Simulation summary

According to ωB97M-V//ωB97X-D3(BJ), anion dissociation (Zr(SiH3)Cl3⁻ → Zr(SiH3)Cl2⁻ + Cl, gas phase) (remark: not checked against measurements) has a dissociation energy at 0 K of 5.18 eV.